First-principles data

compound	space group	functional	remark	alloy formation enthalpy from the Fm3̄m parent compounds Cs₂AgSbCl₆ and Rb₂AgSbCl₆ [meV per atom]
AgCl₆CsRbSb	F4̄3m	LDA (VWN)	doubtful: it includes the strain energy of another functional's geometry	0.266